First-principles data

r²SCAN+D3(BJ) predicts that the (010) surface of orthorhombic Ta2NbW3 (Cmmm) (film thickness 13.6 Å) (remark: doubtful: it includes the strain energy of another functional's geometry) has a surface energy σ of 3.49 J m-2. DFT (r2SCAN) gives the (100) surface of tetragonal La2Au2Ga (P4/mbm) (film thickness 7.9 Å) a surface energy σ of 0.94 J m-2. r²SCAN+D3(BJ)+SOC gives the (11-20) surface of hexagonal TiPo (P63/mmc) (film thickness 5.6 Å) (remark: doubtful: it includes the strain energy of another functional's geometry) a surface energy σ of 0.74 J m-2. SevenNet-0 (machine-learned potential) gives the (100) surface of tetragonal BaNiSnGe2 (I4mm) (film thickness 9.1 Å) a surface energy σ of 0.40 J m-2. PBEsol+D3 gives the (11-20) surface of trigonal Cs2SiH6 (P-3m1) (film thickness 5.7 Å) (remark: doubtful: it includes the strain energy of another functional's geometry) a surface energy σ of 0.40 J m-2. HSE12s+SOC gives the (100) surface of ZrTi2Nb6 (C2/m) (9.6 Å film) (remark: doubtful: it includes the strain energy of another functional's geometry) a surface energy σ of 2.57 J m-2. DFT-PBEsol predicts that the (001) surface of ScPd4As2 (P42/mnm) (10.0 Å film) has a surface energy σ of 1.34 J m-2. DFT (r2SCAN) predicts that the (010) surface of monoclinic CaBiO2Cl (P21/m) (film thickness 8.2 Å) has a surface energy σ of 0.59 J m-2. vdW-DF-cx predicts that the (110) surface of tetragonal Ag3CuAl3 (I4mm) (film thickness 10.5 Å) (remark: doubtful: it includes the strain energy of another functional's geometry) has a surface energy σ of 1.25 J m-2. DFT (LDA) predicts that the (101) surface of Ti4CoBi2 (I4/mcm) (10.9 Å film) (remark: doubtful: it includes the strain energy of another functional's geometry) has a surface energy σ of 1.80 J m-2. DFT-PBEsol predicts that the (100) surface of tetragonal Mg2CdZn2Te5 (I-4m2) (film thickness 8.9 Å) has a surface energy σ of 0.31 J m-2. hybrid DFT (HSE06) gives the (100) surface of RuAl2 (Fddd) (3.5 Å film) (remark: doubtful: it includes the strain energy of another functional's geometry) a surface energy σ of 2.34 J m-2.